Computed values

Formula, Symmetry, Method, Result
trigonal PbGeSO6, P312, AM05, cell volume per atom 12.1 Å^3/atom
hexagonal SrCaPt6In4, P6/mmm, HISS, theoretical bandgap 0.00 eV